First-principles data

1. cubic Al3Ni in No. 221: PBEsol elastic constant C44 39.67 GPa, Poisson's ratio (Hill average) 0.339, longitudinal speed of sound in a polycrystal 6.784 km/s, transverse speed of sound in a polycrystal 3.347 km/s, elastic Debye temperature 467.4 K
2. LaYGeI2, sheet, -1.5% biaxial strain in its plane: HSE06@PBE theoretical smallest direct gap 0.871 eV